Relaxed structures from a DFT study of the aqueous oxidation of the Zn-Te bond of Zn(OH)(H2O)2-TeH (a cluster model of ZnTe) by H2O2; 3 further explicit waters

They can include metastable forms and fragments. Learned potentials proposed many of the starting structures.

The reactants' complex (14 H, 8 O, 1 Te and 1 Zn atoms, singlet), relaxed in B3LYP-D4 in a continuum of water:
24
pbc="F F F"
O 1.974 -0.078 0.227
Zn 0.538 -1.216 1.292
O -0.67 0.23 1.826
O -0.403 -1.92 -0.425
Te 1.504 -3.095 2.773
O -2.438 -0.191 -0.815
O -2.897 0.215 0.492
O 1.6 -1.293 -2.236
O -1.203 1.995 -1.697
O 0.432 2.175 0.465
H 1.983 -0.401 -0.703
H -0.804 0.272 2.783
H -0.038 1.56 1.112
H -1.174 -1.321 -0.619
H 0.218 -1.802 -1.181
H 1.97 -2.02 3.959
H -2.026 0.647 -1.186
H -2.043 0.199 1.051
H 1.616 0.842 0.194
H 2.223 -1.969 -2.545
H -0.604 2.185 -0.93
H -1.786 2.767 -1.764
H 0.649 2.985 0.95
H 1.382 -0.767 -3.022

The products' complex (14 H, 8 O, 1 Te and 1 Zn atoms, singlet), relaxed in B3LYP-D4 in a continuum of water:
24
pbc="F F F"
O 1.943 -1.376 -0.467
Zn 1.194 -0.386 1.185
O -0.383 -1.704 1.503
O -2.051 -1.314 -0.538
Te 1.124 2.997 1.373
O 0.507 1.299 0.497
O 2.364 -0.506 2.69
O 0.487 1.519 -2.146
O -2.108 1.262 0.152
O 0.086 -1.188 -2.326
H -1.114 1.315 0.299
H -2.217 -0.347 -0.351
H -0.857 -1.552 2.336
H -2.919 -1.74 -0.606
H 2.603 0.39 2.967
H -0.118 3.04 2.493
H 2.184 -2.299 -0.293
H -2.294 1.897 -0.555
H 1.259 -1.394 -1.207
H -1.07 -1.642 0.78
H -0.736 -1.307 -1.799
H 1.373 1.768 -2.447
H 0.552 1.473 -1.146
H 0.19 -0.206 -2.395

An intermediate (14 H, 8 O, 1 Te and 1 Zn atoms, singlet), relaxed in B3LYP-D4 in a continuum of water:
24
pbc="F F F"
O 2.242 -1.667 -1.198
Zn 1.155 0.044 -0.733
O 1.551 -0.034 1.318
O -0.92 0.518 2.102
Te 1.773 2.308 -1.802
O -0.696 -0.626 -0.913
O -1.117 -1.474 0.197
O -1.193 2.728 0.576
O -2.563 1.203 -1.222
O 0.834 -3.374 0.262
H 3.173 -1.631 -0.928
H 0.703 0.192 1.79
H 2.198 0.635 1.594
H -1.287 0.6 2.995
H -1.068 1.388 1.639
H 0.436 2.271 -2.798
H 0.064 -2.751 0.307
H -1.159 -0.843 0.957
H -0.317 2.813 0.153
H -1.742 2.284 -0.12
H -2.526 1.505 -2.142
H -1.866 0.481 -1.151
H 1.822 -2.414 -0.678
H 0.503 -4.157 -0.204

An intermediate (14 H, 8 O, 1 Te and 1 Zn atoms, singlet), relaxed in B3LYP-D4 in a continuum of water:
24
pbc="F F F"
O -0.436 -1.194 1.224
Zn -1.403 0.19 0.264
O 1.479 -1.868 -0.401
O -2.389 -0.724 -1.301
Te -2.657 2.176 1.332
O 1.058 0.343 -1.733
O 0.213 1.09 -0.835
O -0.912 -0.445 -3.479
O 1.235 0.131 2.796
O 1.83 2.005 0.955
H -1.016 -1.856 1.627
H 0.751 -1.716 0.282
H 2.311 -1.845 0.096
H -3.268 -0.344 -1.463
H -1.892 -0.659 -2.171
H -2.027 1.84 2.839
H 1.268 -0.508 -1.221
H 1.984 -0.45 2.999
H -0.675 -1.279 -3.913
H -0.107 -0.176 -2.974
H 1.658 1.353 1.691
H 0.598 -0.431 2.261
H 1.529 2.862 1.294
H 0.866 1.506 -0.168

A reactant or product on its own (6 H, 4 O, 1 Te and 1 Zn atoms, singlet), relaxed in B3LYP-D4 in a continuum of water:
12
pbc="F F F"
O 1.306 -1.143 -0.561
Zn -0.396 0.114 -0.757
O -1.383 -0.66 -2.174
O -1.232 -0.535 1.09
O 0.171 1.886 -0.333
Te 1.421 2.129 1.207
H 1.794 -1.288 -1.388
H 1.946 -0.737 0.05
H -1.932 0.003 -2.617
H -0.734 -0.175 1.844
H -1.24 -1.498 1.222
H 0.279 1.904 2.416
